First-principles data

With r²SCAN+rVV10, we obtain for La6Ge2NS (P21/c) a mean Bader basin volume (La) of 27.1 Å³, a mean Bader basin volume (Ge) of 36.0 Å³, a mean Bader basin volume (N) of 16.0 Å³ and a mean Bader basin volume (S) of 26.7 Å³.
Calculations on Li4AgCrCl8 (Cmmm) with HSE yield a calculated band gap of 2.95 eV.